Calculated properties

## AlTi6As2 (P31m), neutral titanium monovacancy (VTi) (11-fold site), 27-atom cell
HISS results
remark: doubtful: a label or description may not fit the structure that was computed
electronic DOS in a window of about ±0.4 eV centered on the Fermi energy: 0.476 states/eV per atom

## Ga3LaMg4 (P4/mmm)
vdW-DF-C09 results
electronic DOS in a window of about ±0.4 eV centered on the Fermi energy: 0.349 states/eV per atom

## WMoCu2Al8 (P312)
vdW-DF3-opt1 results
electronic DOS in a window of about ±0.4 eV centered on the Fermi energy: 0.577 states/eV per atom

## Cu2MgSr (P63/mmc), neutral copper self-interstitial (Cu_i), 32-atom cell
GGA-PBEsol results
electronic DOS in a window of about ±0.4 eV centered on the Fermi energy: 0.464 states/eV per atom

## Pd9ZrSb2 (P4/mmm), neutral oxygen interstitial (O_i), 24-atom cell
HSE results
electronic DOS in a window of about ±0.4 eV centered on the Fermi energy: 0.326 states/eV per atom

## SnLa5Te4 (I4/m), yttrium atom occupying a lanthanum lattice site (YLa) (next to 1 Sn and 5 Te), 1 in 15
optPBE-vdW results
electronic DOS in a window of about ±0.4 eV centered on the Fermi energy: 0.642 states/eV per atom

## In3CuPd2La3 (P31m), neutral antisite palladium on the indium sublattice (PdIn), 27-atom cell
GGA-PBEsol results
electronic DOS in a window of about ±0.4 eV centered on the Fermi energy: 0.612 states/eV per atom

## hcp Ni (P63/mmc), Pd substituting for Ni, 1 in 36
r²SCAN results
electronic DOS in a window of about ±0.4 eV centered on the Fermi energy: 1.376 states/eV per atom
spin polarization near EF: -78.16 %
total spin magnetic moment of the cell: 24.28 μ_B
largest local magnetic moment (spin contribution): 0.761 μ_B

## Mg5RhHg (C2/m)
r²SCAN results
electronic DOS in a window of about ±0.4 eV centered on the Fermi energy: 0.412 states/eV per atom

## Ga9Zr2Y (P4/mmm), neutral carbon interstitial (C_i), 24-atom cell
r2SCAN+SOC results
electronic DOS in a window of about ±0.4 eV centered on the Fermi energy: 0.352 states/eV per atom

## AgTi3S6 (P-31c), neutral antisite silver on the titanium sublattice (AgTi) (site 1 of 2), 40-atom cell
DFT-LDA results
electronic DOS in a window of about ±0.4 eV centered on the Fermi energy: 0.452 states/eV per atom

## Al11ZnTi4 (P4mm), cadmium atom occupying an aluminum lattice site (CdAl) (site 4 of 7), 9.09% Cd
vdW-DF results
electronic DOS in a window of about ±0.4 eV centered on the Fermi energy: 0.418 states/eV per atom

## ordered AlAs0.5Sb0.5 (R-3m)
r²SCAN results
electronic DOS in a window of about ±0.4 eV centered on the Fermi energy: 0.324 states/eV per atom

## In3Ga3S8 (Imm2), neutral S vacancy (site 2 of 4), 28-atom cell
MGGAC results
electronic DOS in a window of about ±0.4 eV centered on the Fermi energy: 0.179 states/eV per atom

## Bi3Sr5 (P63/mcm), potassium atom occupying a strontium lattice site (KSr) (14-fold site), 1 in 20
HSE results
remark: doubtful: a missing or small moment may come from starting with too little spin, or none
electronic DOS in a window of about ±0.4 eV centered on the Fermi energy: 0.227 states/eV per atom

## Al3Au4 (I4/mmm)
r²SCAN results
electronic DOS in a window of about ±0.4 eV centered on the Fermi energy: 0.180 states/eV per atom

## AlYMgGe2 (P3m1), copper atom occupying a germanium lattice site (CuGe) (next to 1 Al, 3 Mg and 3 Y), 1 in 12
HSE results
electronic DOS in a window of about ±0.4 eV centered on the Fermi energy: 0.207 states/eV per atom

## Ag3PdBa4 (Pmm2), platinum atom occupying a palladium lattice site (PtPd), 1 in 4
r2SCAN+D3(BJ)-ATM results
electronic DOS in a window of about ±0.4 eV centered on the Fermi energy: 0.669 states/eV per atom

## TaZr3Ca4N8 (R-3m), tungsten atom occupying a zirconium lattice site (WZr), 1 in 6
r2SCAN+D3(BJ) results
electronic DOS in a window of about ±0.4 eV centered on the Fermi energy: 0.203 states/eV per atom

## HfSnSe2Te2 (P3m1), I substituting for Te (next to 3 Sn), 1 in 8
mBEEF results
electronic DOS in a window of about ±0.4 eV centered on the Fermi energy: 0.226 states/eV per atom

## ordered Zr0.5Ti2.5Fe2Cu (I4/mmm)
r²SCAN results
electronic DOS in a window of about ±0.4 eV centered on the Fermi energy: 0.700 states/eV per atom
enthalpy of mixing ΔH_mix from the P4/mmm end members Zr3Fe2Cu and Ti3Fe2Cu: 37.02 meV/atom

## MoTi3Si4 (Pmmm)
TM results
electronic DOS in a window of about ±0.4 eV centered on the Fermi energy: 0.607 states/eV per atom

## C15 Co2Zr (Fd-3m), neutral zirconium monovacancy (VZr), 24-atom cell
WC results
electronic DOS in a window of about ±0.4 eV centered on the Fermi energy: 1.389 states/eV per atom

## TaCs2Br2I4 (C2/m), potassium atom occupying a cesium lattice site (KCs), 1 in 8
r²SCAN results
electronic DOS in a window of about ±0.4 eV centered on the Fermi energy: 0.704 states/eV per atom

## Al6Ga2N5P3 (Cm), tin atom occupying a phosphorus lattice site (SnP) (site 1 of 3), 1 in 9
GGA-PBEsol results
electronic DOS in a window of about ±0.4 eV centered on the Fermi energy: 0.178 states/eV per atom

## Nb2Ta5Ti (I4/mmm)
WC results
electronic DOS in a window of about ±0.4 eV centered on the Fermi energy: 1.437 states/eV per atom

## Al4PdRu3 (Pmmm), neutral antisite ruthenium on the aluminum sublattice (RuAl) (next to 6 Al and 8 Ru), 32-atom cell
GGA-PBEsol results
electronic DOS in a window of about ±0.4 eV centered on the Fermi energy: 0.560 states/eV per atom

## Mg14SiSb (P-6m2), neutral magnesium monovacancy (VMg) (next to 12 Mg), 32-atom cell
vdW-DF-cx results
electronic DOS in a window of about ±0.4 eV centered on the Fermi energy: 0.383 states/eV per atom

## Cu3TiS4 (P-43m), neutral titanium monovacancy (VTi), 32-atom cell
GGA-PBEsol results
electronic DOS in a window of about ±0.4 eV centered on the Fermi energy: 0.640 states/eV per atom

## Ti5Ge2Sb (I4/mcm), neutral germanium monovacancy (VGe), 32-atom cell
r²SCAN results
electronic DOS in a window of about ±0.4 eV centered on the Fermi energy: 0.979 states/eV per atom

## In7Ag4Au (Amm2), neutral indium monovacancy (VIn) (6-fold site), 24-atom cell
r2SCAN+rVV10 results
electronic DOS in a window of about ±0.4 eV centered on the Fermi energy: 0.359 states/eV per atom

## HfMoGe (P31m)
BEEF-vdW results
electronic DOS in a window of about ±0.4 eV centered on the Fermi energy: 0.876 states/eV per atom